DFT results

The ($\mathrm{C_{O}}$ + $\mathrm{S_{O}}$) complex in monoclinic HfO$_2$ (charge -1, spin 1/2, on the O site with 4 Hf at a mean 2.20 Å and the O site with 3 Hf at a mean 2.08 Å, about C1 symmetry, nucleus: Hf with 6 O at 2.09 to 2.21 Å and 1 S at 2.42 Å, 4.55 Å from the atom with the most spin) was studied in DD-PBE0 on HSE06 geometries (remark: this charge is never the stable one; the isotropic part lacks core polarization), where its Hf-177 isotropic HFCC equals 72.5 MHz and its ¹⁷⁷Hf dipolar HFC A$_{dip}$ (A∥ = A$_{iso}$ + 2A_dip) equals 5.48 MHz.